Calculated properties

| Crystal | Case | Functional | Remark | Electron-impact ionization rate coefficient (Maxwellian electrons, kT = 2 eV) [m³/s] | Electron-impact ionization rate coefficient (Maxwellian electrons, kT = 3 eV) [m³/s] | Electron-impact ionization rate coefficient (Maxwellian electrons, kT = 5 eV) [m³/s] | Electron-impact ionization rate coefficient (Maxwellian electrons, kT = 10 eV) [m³/s] |
|---|---|---|---|---|---|---|---|
| gaseous Zn(OMe) | name: methoxozinc | binary-encounter-Bethe (BEB) theory on Hartree-Fock orbitals with an ωB97M-V threshold | not checked against measurements | 3e-16 | 2e-15 | 1.1e-14 | 5.2e-14 |
| gaseous NbO2Br | name: bromodioxoniobium | binary-encounter-Bethe (BEB) theory on Hartree-Fock orbitals with an ωB97M-V threshold | not checked against measurements; Hartree-Fock's electronic state may differ from DFT's | 1.6e-16 | 1.6e-15 | 1.2e-14 | 6.7e-14 |